formula  symmetry  functional  formation energy [eV/atom]
RbBa₂Ta₃O₁₀  No. 123  r2SCAN  -3.2